DFT results

At the RPBE + dilute-defect thermodynamics level, ScSi in Cmcm, No. 63 (Sc-rich by 0.2 at.%) (remark: the same calculation in r2SCAN missed its lab check on diffusion in compounds; a lower path may exist) shows an Arrhenius activation energy of Dc for the Si antisite-vacancy pair at 300 °C, including defect formation and migration of 10.67 eV.

At the PBEsol + dilute-defect thermodynamics level, TiSi in Pnma, No. 62 (Si-rich by 0.2 at.%) (remark: the same calculation in r2SCAN missed its lab check on diffusion in compounds; a lower path may exist) shows an Arrhenius activation energy of Dc for the Si antisite-vacancy pair at 300 °C, including defect formation and migration of 3.37 eV and an Arrhenius activation energy of Dc for the Ti antisite-vacancy pair at 300 °C, including defect formation and migration of 12.90 eV.